Computed values

We ran r2SCAN+U+rVV10 on orthorhombic Br₉Rb₃Ti₂ (space group Cmc2₁) and found that its average electron effective mass is 4.20 m0.
We ran r2SCAN+U on triclinic Ca₂MoO₆Ti (space group P1̄) and found that its average electron effective mass is 2.80 m0.
When monoclinic C₁₀H₁₂N₈O₄ (space group C2/c) is calculated with r2SCAN+rVV10, the average electron effective mass is 13.00 m0.
We ran r2SCAN on monoclinic O₆PuRb₃Y₂ (space group C2/m) and found that its average electron effective mass is 0.75 m0.
When monoclinic Fe₂I₈Pd (space group C2/m) is calculated with r2SCAN+U+rVV10, the average electron effective mass is 8.40 m0.
When C16H14O5 (space group P-1) is calculated with r2SCAN+rVV10, the average electron effective mass is 3.40 m0.
When Ca3MgBr8 (space group R-3m) is calculated with r2SCAN+rVV10, the average electron effective mass is 0.51 m0.
We ran r2SCAN+U on tetragonal F₆FeTh (space group I4/mmm) and found that its average electron effective mass is 3.00 m0.